Task: estimate the r2SCAN meta-GGA result for a Sc5Si3/Si(111) Schottky contact, with P segregation.
Answer: interface energy per unit area 0.01 J m-2

Q: What does r2SCAN meta-GGA give for a Bi/GaP(100) Schottky contact?
A: The interface energy per unit area is 0.81 J m-2.

Q: What does r2SCAN meta-GGA give for a Sb/GaAs(100) Schottky contact?
A: The interface energy per unit area is 0.65 J m-2.

Task: estimate the r2SCAN meta-GGA result for an In/Ga2AsSb(001) Schottky contact.
Answer: interface energy per unit area 0.31 J m-2

Q: What does r2SCAN meta-GGA give for YH2 on ZnO(000-1)?
A: The interface energy per unit area is -5.22 J m-2.

Task: estimate the r2SCAN meta-GGA result for a ScRe2/Si(110) Schottky contact.
Answer: interface energy per unit area 0.13 J m-2

Q: What does r2SCAN meta-GGA give for a NbRh/GaN(0001) Schottky contact?
A: The interface energy per unit area is 0.52 J m-2.

Task: estimate the r2SCAN meta-GGA result for a ZrNi3/diamond(100) Schottky contact.
Answer: interface energy per unit area 3.61 J m-2